Calculated properties

## substrate-free ZrO₂ film 6 cation layers thick, cut parallel to the (001) plane of the monoclinic P21/c crystal, ε_∥ = +1.5% (biaxial), no surface passivation
r2SCAN+rVV10 results
remark: not checked against measurements
E_surf (mean of both faces, relative to the equally strained crystal): 1.86 J m⁻²
total energy minus that of the strain-free bulk P21/c structure: 555.3 meV per cation
bulk energy difference ΔE (equally strained parent crystal minus unstrained monoclinic P21/c): 20.0 meV per cation
magnitude of the vacuum potential step across the slab: 0.00 eV

## a free-standing (100) film of 8 cation layers cut from body-centred tetragonal (P42/mnm) AlN, indexed on a 5.3 × 5.3 × 3.1 Å cell, bare
r2SCAN+rVV10 results
remark: not checked against measurements
E_surf (mean of both faces): 1.94 J m⁻²
E_rel (ref. bulk WZ, P63mc): 318.5 meV per cation
energy of the crystal that it was cut from relative to the bulk wurtzite (P63mc) phase: 71.5 meV per cation
magnitude of the vacuum potential step across the slab: 0.00 eV

## freestanding (111)-oriented nonpolar Pbcn Hf₀.₅Zr₀.₅O₂ thin film with a thickness of 5 cation layers, hkl relative to a 4.9 Å × 5.7 Å × 5.2 Å cell, alternating Hf and Zr cation planes, unpassivated
one-shot HSE06 on r2SCAN+rVV10 orbitals and geometries results
remark: not checked against measurements; it may have no barrier to the lower form; only metastable
E_surf (mean of both faces): 1.29 J m⁻²
energy difference E − E_m (m: bulk monoclinic P21/c phase): 471.0 meV per cation

## isolated TiO₂(112) slab of 6 cation layers cleaved from bulk anatase (I41/amd), HF coverage of 3 per 29 Å² on each side
r2SCAN+rVV10 results
remark: not checked against measurements
E_surf (mean of both faces, relative to the crystal and free HF at 0 K): -1.05 J m⁻²
integral adsorption energy per HF, starting from the uncovered film (negative for exothermic uptake): -1.354 eV